Calculated properties

crystal; case; theory; remark; Ir 4f7/2 XPS peak position on a Fermi-referenced binding-energy scale calibrated with one measured line [eV]; Ir 4f7/2 CLS relative to the substrate component [eV]
pristine Ir(111); "surface Ir atom (bonded to 9 Ir, and to Hf of the adsorbate; level with the adsorbate-free surface's top heavy atom; one of 2 alike) beside the adsorbed product of the step HfCl4 → HfCl3* + Cl*, surface coverage 0.98 nm⁻²"; RPBE ΔSCF on r2SCAN+rVV10 geometries; "its lab check passed, but had no case like this; the product may have lower forms"; 60.27; -0.54